MgHgSeTe [#156] was studied in DFT (PBEsol), where its E_f equals -0.56 eV/atom.